{"compound": "the gas-phase reaction MoOCl4 + Si(OH)3(Si(OH)3) → MoO(Si(OH)3)Cl3 + SiCl(OH)3", "system": "second reactant: a molecular model of an oxygen vacancy, which is an Si-Si bond; surface modeled: silica", "method": "PW6B95-D3(BJ) on a saddle from the learned potential OrbMol-v2", "remark": "not checked against measurements; DFT didn't confirm this saddle", "transition-state electronic energy relative to the separated reactants (singlet path) [kJ/mol]": 85.9}
{"compound": "gas-phase abstraction TaH3Cp2 + O → TaH2Cp2 + OH", "method": "r2SCAN-D4 on a saddle from the learned potential OrbMol-v2", "remark": "not checked against measurements; DFT didn't confirm this saddle; strong spin-orbit coupling is left out", "transition-state electronic energy relative to the separated reactants (triplet path) [kJ/mol]": -105.0}
{"compound": "gas-phase silylation NbH3Cp2 + SiH4 → NbH3(SiH3)Cp + CpH", "method": "PBE0-D3(BJ) on a saddle from the learned potential OrbMol-v2", "remark": "not checked against measurements; DFT didn't confirm this saddle", "transition-state electronic energy relative to the separated reactants (singlet path) [kJ/mol]": 216.4}
{"compound": "homogeneous gas reaction of PtCl₂(CO)₂ with N₂O yielding PtOCl₂(CO)₂ and N₂ by transfer of an oxygen atom", "method": "PBE0-D3(BJ) on a saddle from the learned potential OrbMol-v2", "remark": "not checked against measurements; DFT didn't confirm this saddle; strong spin-orbit coupling is left out; a far lower saddle may exist", "transition-state electronic energy relative to the separated reactants (singlet path) [kJ/mol]": 277.7}
{"compound": "the gas-phase ligand exchange CuI + TiCl4 → CuCl + TiCl3I", "method": "PBE0-D3(BJ) on a saddle from the learned potential OrbMol-v2", "remark": "not checked against measurements; DFT didn't confirm this saddle", "transition-state electronic energy relative to the separated reactants (singlet path, step 1 of 2) [kJ/mol]": -58.6}
{"compound": "formation of GeH₃ and HF from GeH₄ and a free F atom via gas-phase abstraction", "method": "PBE0-D3(BJ) on a saddle from the learned potential OrbMol-v2", "remark": "not checked against measurements; DFT didn't confirm this saddle", "transition-state electronic energy relative to the separated reactants (doublet path) [kJ/mol]": -4.1}
{"compound": "gas-phase silylation MoCp2Cl2 + SiH4 → Mo(SiH3)Cp2Cl + HCl", "method": "PW6B95-D3(BJ) on a saddle from the learned potential OrbMol-v2", "remark": "not checked against measurements; DFT didn't confirm this saddle", "transition-state electronic energy relative to the separated reactants (singlet path) [kJ/mol]": 134.3}
{"compound": "RhCl(CO) + Cl₂ → RhCl₃(CO) (gas phase, oxidative addition)", "method": "r2SCAN-D4 on a saddle from the learned potential OrbMol-v2", "remark": "not checked against measurements; DFT didn't confirm this saddle", "transition-state electronic energy relative to the separated reactants (triplet path) [kJ/mol]": -8.5}